First-principles data

Cd on Ga's site next to Cd on Ga's site in wurtzite GaN in P63mc (charge +1, spin 3/2, about C1 symmetry, nucleus: Ga with 4 N at 1.94 to 1.95 Å, 3.85 Å from the atom with the most spin, mean of 2 alike) was studied in r2SCAN on HSE06 geometries, where its quadrupole coupling eQVzz/h of ⁶⁹Ga equals 5.00 MHz and its net spin on the atom (in its Voronoi cell) equals -0.003 electrons.